First-principles data

| formula | system | theory | remark | result |
|---|---|---|---|---|
| HCHO* dissociation to CH2* and O* on the Ir(111) surface at a Cp precoverage of 1.9 nm⁻² | surface cell area 1.61 nm² | rev-vdW-DF2 | this method missed its lab check on clean surfaces' barriers; an adsorbed state may be short-lived; the layer has a lower arrangement that the search missed | Ea of the reverse step, with the products adsorbed apart as the reference 1.16 eV |
| F-modified Al(110) (2.2 F nm⁻² added to the bare surface) | recoil ejection of AlF from the surface, single trajectory, recoil energy 2.483 eV, whole AlF group kicked along the outward surface normal, 7 Al–Al bonds to the surface, group's Al atom 1.67 Å below the topmost atom, 0.90 nm² cell, 0 K | r²SCAN molecular dynamics | - | kinetic energy of AlF along the surface normal at t = 16.58 fs 2.13 eV; kinetic energy of AlF along the surface normal at t = 35.56 fs 1.49 eV; kinetic energy of AlF along the surface normal at t = 58.45 fs 0.94 eV; kinetic energy of AlF along the surface normal at t = 84.6 fs 0.60 eV; kinetic energy of AlF along the surface normal at t = 120.56 fs 0.35 eV; kinetic energy of AlF along the surface normal at t = 166.33 fs 0.22 eV |
| cubic boron monophosphide | Cl interstitial, q = +1, defect density 1×10²⁰ cm⁻³, RTA at 300 K, without phonon-carrier scattering | r²SCAN + T-matrix and Boltzmann transport | this method missed its lab check on dopants that give free carriers | upper cutoff frequency for 50% of the cumulative phonon thermal conductivity 4.0 THz; cutoff phonon mean free path for 50% accumulation of κ_lat 490 nm |
| zircon-type hafnium(IV) silicate | vanadium on the Hf site, q = -2, S = 3/2, approximately C_2v symmetry | PBEsol on HSE06 geometries | - | total net spin on hafnium atoms 0.05 electrons; total net spin on oxygen atoms 0.28 electrons; total net spin on silicon atoms 0.03 electrons; total net spin on vanadium atoms 2.64 electrons |